Calculated properties

rev-vdW-DF2 gives the reaction Hf(HCl)CpNCl* → HfCpNCl* + HCl* on Hf/N-terminated HfN(100) (remark: an earlier saddle may be higher; a reactant or product has no intact minimum) a Hf-Cl distance in the transition state (breaking bond) of 4.13 Å, a magnitude of the transition state's imaginary frequency (rigid slab) of 45 cm-1, a net Bader charge on the adsorbate in the transition state of -1.07 e and a zero-point correction to the forward barrier of 0.11 eV.